Calculated properties

With PBEsol, we obtain for strontium-site indium (In_{Sr}) (10-fold site) in palmierite-type strontium orthovanadate (site fraction 1/6) (remark: doubtful) a net spin magnetic moment per cell of 0.124 μB and a largest atomic spin magnetic moment of 0.030 μB.
Calculations on a neutral carbon-on-boron antisite (C_{B}) in rubidium tetracyanoborate (RbBC4N4) (space group I4_1/a, No. 88) (supercell size: 40 atoms) with r²SCAN+D3(BJ)-ATM yield a net spin magnetic moment per cell of 1 μB and a largest atomic spin magnetic moment of 0.046 μB.